DFT results

| Formula | Symmetry | Functional | Remark | Formation energy [eV per atom] |
|---|---|---|---|---|
| Al1 As7 In6 | R3m, No. 160 | DFT-PBEsol | - | -0.2 |
| CaYSeS | R3m | SevenNet-0 (machine-learned potential) | - | -2.0 |
| Ag1 Br2 Cl1 Cs1 | I4/mmm, No. 139 | DFT-PBEsol | - | -1.1 |
| Mg2CuAlSe4 | I-42m | DFT (r2SCAN) | - | -1.1 |
| Co1 Cu2 Ni2 | Imm2, No. 44 | DFT-PBEsol | - | 0.1 |
| I1 Se2 | C2/m, No. 12 | PBEsol+D3 | - | -0.2 |
| Ge1 S7 Se3 Sn4 | P3m1, No. 156 | MACE-MPA-0 (machine-learned potential) | doubtful: it includes the strain energy of another functional's geometry | -0.3 |
| Mg1 Se5 Zn4 | I4/mmm, No. 139 | DFT (r2SCAN) | - | -0.7 |
| MnAu4Mg3 | I4/mmm | DFT-PBEsol | - | -0.4 |
| SnGe6S2Se5 | C2/m | DFT-PBEsol | - | -0.3 |
| KLiIrCl6 | P312 | MACE-MPA-0 (machine-learned potential) | - | -1.2 |
| Au2 Cd1 S4 Sn1 | I-42m, No. 121 | DFT (r2SCAN) | - | -0.3 |
| Br2 Cl2 Cs2 Mg1 | I4/mmm, No. 139 | r2SCAN+SOC | - | -2.2 |
| Ga2 Mg1 N4 Sn1 | Pmm2, No. 25 | DFT (LDA) | doubtful: it includes the strain energy of another functional's geometry | -0.6 |
| Al2 Co4 Ir1 Ni1 | Cmmm, No. 65 | MACE-MPA-0 (machine-learned potential) | - | -0.3 |
| B2 Ba2 Cu1 O6 | R-3m, No. 166 | DFT-PBEsol | - | -2.4 |